formula; case; method; remark; stable charge with the Fermi level at the VBM of amorphous Hf0.5Zr0.5O2 [e]; stable charge with the Fermi level at the CBM of amorphous Hf0.5Zr0.5O2 [e]
O_i point defect near the interface of a-Hf0.5Zr0.5O2 on a-SiO2; 4.0 Å from interface 1 inside amorphous Hf0.5Zr0.5O2, coordinated by 3 Hf + 1 O in the +2 charge state and by 1 Hf + 1 Si in the -2 state; HISS; "one site in one model; shallow levels aren't counted; includes a wider rearrangement of the stack; a charge that is stable in HSE06 wasn't tried in r2SCAN; the defect moves or rebonds away from this site; its depth differs with its charge"; 2; -2